| crystal | symmetry | case | functional | remark | result |
|---|---|---|---|---|---|
| monoclinic TaPd3 | P2_1/m, monoclinic | (001) facet, 9.0 Å slab | r²SCAN+SOC | - | computed band gap 0.00 eV |
| monoclinic TlIn4I5 | C2/m, monoclinic | Cd_In defect (site 2 of 2), 1 of 12 replaced | r2SCAN | - | a-axis length 8.521 angstrom; b-axis length 4.925 angstrom; unit-cell edge length c 20.30 angstrom; average of the 6 shortest interatomic distances from the doping site 3.335 angstrom; change in cell volume per atom -1.337 % |
| tetragonal Fe3Pt2Ni5 | P4/mmm, tetragonal | (110) facet, 3.7 Å slab | HSE06 | doubtful: it includes the strain energy of another functional's geometry | surface energy σ 1.87 J m-2 |
| CoAg3Cu2 | C2/m | - | PBEsol | - | a-axis length 8.945 angstrom; b-axis length 2.721 angstrom; unit-cell edge length c 7.497 angstrom; mass density 10.11 g cm⁻³; avg. NN distance rNN 2.568 angstrom; lattice angle β of the conventional cell 113.5 degrees |
| orthorhombic BaAg5Zn2 | Immm, orthorhombic | (100) facet, 10.4 Å slab | r²SCAN+rVV10 | - | vacuum work function 3.45 eV |
| Pd3Bi | Pmma | - | r2SCAN | - | atomic volume 17.3 Å^3/atom |
| hexagonal Ti5Si3 | P6_3/mcm, hexagonal | In_Ti defect (15-fold site), 1 of 20 replaced | TM | doubtful: it includes the strain energy of another functional's geometry | substitution energy 1.77 eV |
| cubic ZrAg2In | Fm-3m, cubic | (110) facet, 9.5 Å slab | BEEF-vdW | - | computed band gap 0.00 eV |
| orthorhombic Ir3RhAl12 | Imm2, orthorhombic | - | r2SCAN | - | density of states within about 0.4 eV of the Fermi energy 0.192 states/eV per atom; IrAl3–RhAl3 mixing energy (P63/mmc endmembers as reference) 2.190 meV per atom |
| rhombohedral Ti2SbS | R3m, rhombohedral | As_Sb defect, 1 of 16 replaced | LDA | doubtful: it includes the strain energy of another functional's geometry | substitution energy -0.52 eV |
| cubic Ti2Ni | Fd-3m, cubic | Pt_Ni defect, 1 of 8 replaced | MS1 | - | density of states within about 0.4 eV of the Fermi energy 1.119 states/eV per atom |
| YScGa | P4/nmm | (100) surface, 8.5 Å film | r2SCAN | - | avg. NN distance rNN 2.848 angstrom; vertical distance between the film's topmost and bottommost nuclei 6.505 angstrom; smallest interatomic separation 2.727 angstrom |
| rhombohedral ordered Cd0.25Zn0.75Te | R3m, rhombohedral | Al_Cd defect, 1 of 4 replaced | HSE06 | doubtful: it includes the strain energy of another functional's geometry | substitution energy 1.34 eV |
| rhombohedral CaSn2Bi2 | R-3m, rhombohedral | (10-11) facet, 11.6 Å slab | LDA | - | density of states within about 0.2 eV of the Fermi energy 0.467 states/eV per atom |
| trigonal Au4In3Sn2Sb | P3m1, trigonal | Au_In⁰ defect (site 1 of 3), simulation box of 30 atoms | PBEsol | - | density of states within about 0.4 eV of the Fermi energy 0.388 states/eV per atom |
| CaRu2Ga3 | Cmcm | - | r²SCAN+SOC | - | density of states within about 0.4 eV of the Fermi energy 0.543 states/eV per atom |